PET-OMAD-S (machine-learned potential) predicts that tetragonal LiNaBr₂ in P4/mmm, tetragonal has an energy relative to the composition-weighted average of NaBr and LiBr in their Fm-3m forms of 31.65 meV atom⁻¹.